Calculated properties

| Formula | System | Functional | Nearest-neighbour Al–Se distance, charge state +3 [Å] |
|---|---|---|---|
| alpha-Bi2Se3 | interstitial Al atom | HSE06 hybrid DFT | 2.34 |